* trigonal TiWNbC$_{3}$ in P3m1, trigonal: PET-MAD-S 1.6 (machine-learned potential) (remark: without LO-TO splitting) maximum zone-center phonon frequency (no LO-TO splitting) 714 cm⁻¹
* rhombohedral GeTe: HSEsol calculated VBM–CBM gap 0.75 eV; vs experiment: optical gap 0.8 eV (crystalline, approximate absorption edge, probably Burstein-shifted above the true gap)
* Ba2SrNiO4 in C2/c: PET-OMat-S (machine-learned potential) bulk modulus B 73 GPa
* SbTe3Se2 in Pm: PET-OMAD-S (machine-learned potential) (remark: doubtful: the cell and its end members may not have kept one structure) alloy formation enthalpy from the P2/m parent compounds SbTe$_{5}$ and SbSe$_{5}$ -26.53 meV per atom